DFT results

r2SCAN predicts that a C substitutional on P neighboring a missing P atom in InP (charge +2, Cs symmetry, local vibrational mode: the highest of 3, mainly a stretch of In-C) has an isotope shift of the harmonic wavenumber (¹³C in place of ¹²C at the defect's C) of -21.7 cm-1.
r2SCAN predicts that a Zr substitutional on Al neighboring H at an interstitial site in AlN (charge -1, Cs symmetry, local vibrational mode: the 2nd highest of 3) has an isotope shift of the harmonic wavenumber (D in place of the defect's H) of -429.1 cm-1 and a harmonic H/D wavenumber ratio (D in place of the defect's H) of 1.390.
r2SCAN predicts that a Be substitutional on Ga neighboring a Be substitutional on Ga in GaN (charge -1, Cs symmetry, local vibrational mode: the 8th highest of 9, in a phonon gap) (remark: its lab check passed, but had no case like this) has an isotope shift of the harmonic wavenumber (¹⁵N in place of ¹⁴N at an N 1.72 Å from the defect's Be) of -4.9 cm-1.
r2SCAN gives a substitutional C atom neighboring O at an interstitial site in Ge (at the measured lattice, charge 0, Cs symmetry, local vibrational mode: the 3rd highest of 5) an isotope shift of the harmonic wavenumber (¹³C in place of ¹²C at the defect's C) of -19.4 cm-1.